{"formula": "Cu3NiO5 (copper nickel oxide)", "sg": "P-1", "xc": "r²SCAN+U", "calculated VBM–CBM gap [eV]": 0.06}
{"formula": "ZnBe3Mo4N8 (zinc beryllium molybdenum nitride)", "sg": "Pm", "xc": "DFT-HSE06", "calculated VBM–CBM gap [eV]": 1.38}
{"formula": "SrCa2O3 (strontium calcium oxide)", "sg": "P-3m1", "xc": "DFT-HSE06", "calculated VBM–CBM gap [eV]": 5.00}
{"formula": "YBiIn2O6 (yttrium bismuth indium oxide)", "sg": "Pmc2_1", "xc": "r²SCAN+rVV10", "calculated VBM–CBM gap [eV]": 3.14}